formula  space group  case  theory  average nearest-neighbour interatomic distance [Å]  extent of the slab's atomic coordinates along the surface normal [Å]  minimum nearest-neighbour distance [Å]
(10$\bar{1}$1) PdCu$_{2}$Sn$_{4}$ surface  R$\bar{3}$m, no. 166  thickness t = 7.3 Å  r2SCAN meta-GGA  2.638  5.613  2.572
(010) ZrCoSi surface  P2$_{1}$/m, no. 11  thickness t = 7.5 Å  r2SCAN meta-GGA  2.383  6.098  2.226